Computed values

Formula	Case	Theory	Remark	Minimum recoil energy for the Hf to leave as HfCl2O [eV]
monoclinic HfO2(-111), initially bare, with O replaced by 2 Cl at 0.8 per nm²	recoil ejection of HfCl2 from the surface, kick along the outward normal to the group HfCl2 as a whole with ligands that it shared with its neighbours, which has 5 Hf-O and 3 Cl-Hf bonds to the surface and whose Hf lies 1.77 Å below the highest atom, 1.31 nm² cell at 0 K	r²SCAN molecular dynamics	not checked against measurements; may be off, as the trajectory didn't conserve energy well; the threshold for a recoil of one of its atoms alone could be quite different	16.7